According to RPBE on r²SCAN geometries, substitutional Sb on the Ta site in amorphous Ta39Al14N47 (sample mean, one value per site) (remark: not checked against measurements; a learned potential made the glass; some hops don't start from their lowest state; sites were chosen for an easy hop of the host's atom) has a vacancy-mediated migration barrier into an adjacent Ta vacancy of 1.03 eV.